First-principles data

| crystal | space group | case | functional | result |
|---|---|---|---|---|
| ordered Mg0.2Zn0.8S0.2Se0.8 | I-4m2 | - | SevenNet-l3i5 (machine-learned potential) | lowest Γ-point phonon frequency excluding acoustic modes (imaginary reported as negative) 44.02 cm-1 |
| SnPb5Te6 | C2/m | biaxially strained by +2.25% in the (100) plane | DFT-PBEsol | lowest Γ-point phonon frequency excluding acoustic modes (imaginary reported as negative) 15.05 cm-1 |
| Sn2In7 | P-31m | - | DFT-PBEsol | lowest Γ-point phonon frequency excluding acoustic modes (imaginary reported as negative) 32.96 cm-1 |
| Lu3CuO6 | P-1 | +3% uniaxial strain along [100], other dimensions held | DFT (r2SCAN) | lowest Γ-point phonon frequency excluding acoustic modes (imaginary reported as negative) 76.74 cm-1 |
| delafossite PdCoO2 | R-3m | +1.5% uniaxial strain along [1-100] | MACE-MPA-0 (machine-learned potential) | lowest Γ-point phonon frequency excluding acoustic modes (imaginary reported as negative) 92.48 cm-1 |
| Hg3BeS4 | I-42m | biaxially strained by +0.5% in the (001) plane | HISS | lowest Γ-point phonon frequency excluding acoustic modes (imaginary reported as negative) 37.62 cm-1 |
| ZnFr4Sb2 | R-3m | - | DFT (r2SCAN) | lowest Γ-point phonon frequency excluding acoustic modes (imaginary reported as negative) 18.55 cm-1 |
| HfIn4O8 | C2/m | - | DFT (r2SCAN) | lowest Γ-point phonon frequency excluding acoustic modes (imaginary reported as negative) 62.52 cm-1; relative permittivity εr (electronic contribution, averaged over directions) 3.988; n_avg (long-wavelength limit, mean over directions) 1.997 |